{"formula": "HfO2", "sg": "P42/nmc", "case": "Na on Hf's site, with the pure elements as reservoirs", "xc": "HSE06", "remark": "a hybrid suits this metal reservoir poorly; not checked against measurements", "formation energy with the Fermi level at midgap [eV]": 5.97, "favoured charge state with the Fermi energy at the middle of the band gap [e]": -3, "charge-state -1 formation energy (E_F at the VB maximum) [eV]": 12.26, "charge-state -3 formation energy (E_F at the VB maximum) [eV]": 15.45}
{"formula": "Y_ad on free-standing ML 2H-MoS₂", "xc": "r2SCAN+rVV10", "remark": "the same atoms are lower as another defect; not checked against measurements", "formation enthalpy of the neutral defect relative to hcp Y [eV]": 1.62}
{"formula": "O vacancy near the interface of amorphous HfO₂ on single-layer WSe₂", "case": "5.0 Å inside amorphous HfO₂ from interface 2, site coordinated by 3 Hf, Fermi level at the valence band maximum of single-layer WSe₂, relative to O₂ molecules", "xc": "HSE06+D3(BJ)", "remark": "one site in one model; not checked against measurements", "defect formation energy in charge state +1 [eV]": 4.87, "defect formation energy in charge state 0 [eV]": 6.60}
{"formula": "gas-phase ion-pair formation e⁻ + HfMeCl3 → HfCl3⁺ + CH3⁻ + e⁻", "xc": "CCSD(T)//ωB97X-D3(BJ)", "remark": "not checked against measurements", "thermochemical threshold E_th(0 K) [eV]": 11.08}